First-principles data

Within HSE06+D3(BJ), trigonal La2CCl2 [P-3m1, trigonal] is found to have an atomic volume of 25 Å^3/atom.